PBE+D3(BJ) gives ZrMoS4 [Cm] a formation energy from the elements of -1.2 eV per atom.

PBEsol gives vacancy-ordered double perovskite Cs₂PdI₆ a cell volume per atom of 39 A^3/atom.

MACE-MPA-0 (machine-learned potential) predicts that CaHfRu4Ge4 [C2/m] has a cell volume per atom of 18 A^3/atom.

PBE+D3 gives wurtzite lithium chloride a static relative permittivity of 5. As measured, LiCl (Fm-3m) has a static permittivity of 11.95.

SevenNet-0 (machine-learned potential) gives Hf2Zr3Ti2N7 [C2/m] a bulk modulus B$_0$ of 276 GPa.

PBEsol predicts that C14 ZrMn2 [P63/mmc] (no spin) has an electronic DOS in a window of about ±0.4 eV centered on the Fermi energy of 1.365 states/eV per atom and a total energy relative to the ferromagnetically initialized calculation of 2.86 meV per Mn atom.

PBEsol predicts that Ba$_2$PbGeF$_{12}$ [C2/m, #12] has a formation energy from the elements of -2.9 eV per atom.

PET-OMat-S (machine-learned potential) predicts that TiTaRuCo [Pmmm, #47] has a formation energy from the elements of -0.4 eV per atom.

revPBE gives tetragonal WSi2 [I4/mmm] a lowest ω$_{opt}$(Γ) (< 0 if imaginary) of 256.0 cm⁻¹.

PBEsol gives HfTiO$_4$ (hafnium titanate) [Pmmn, #59] a conduction-band effective mass of 0.92 m_0.

r2SCAN predicts that HfZr2MoN4 [Pmm2] has an electronic DOS in a window of about ±0.2 eV centered on the Fermi energy of 0.339 states/eV per atom.

PBE+D3(BJ) gives W$_2$MoReS$_8$ [Pmm2, #25] (+1.5% biaxial strain in the (010) plane, other dimensions held) an electronic DOS in a window of about ±0.4 eV centered on the Fermi energy of 0.240 states/eV per atom.

PBEsol predicts that Sc3Zn2CdGa3O12 [Cm] (-1% uniaxial strain along [010]) has a cell volume per atom of 12 A^3/atom.

PET-OMat-S (machine-learned potential) predicts that Ti$_2$S$_3$O [Amm2, #38] (-1.6% uniaxial strain along [010]) has a strain energy of 2.619 meV/atom and a σ$_{uniaxial}$ (tensile > 0) of -3.165 GPa.

PET-MAD-S 1.6 (machine-learned potential) predicts that PtPd [Imma, #74] has a formation energy from the elements of -0.1 eV per atom.

MACE-MPA-0 (machine-learned potential) predicts that PbZnSSe [P4/mmm, #123] has a c$_{44}$ of 18.87 GPa, a ν$_H$ of 0.305, a polycrystalline longitudinal sound velocity of 3.685 km/s, a speed of sound (shear waves, polycrystal) of 1.952 km/s and an elastic-constant Debye temperature T$_D$ of 225.7 K.